With DFT (r2SCAN), we obtain for H diffusion along the coincidence interface of Ru(0001) with N-terminated WC-type TaN(0001) (matched at 16:13 surface cells, rotated by 13.9°, TaN strained by 2.2% and 2.2%) (remark: this method missed its lab check; an idealized interface) a hydrogen interstitial migration energy in the [2-1-10] direction of 0.67 eV and a hydrogen interstitial migration energy in the [01-10] direction of 0.67 eV.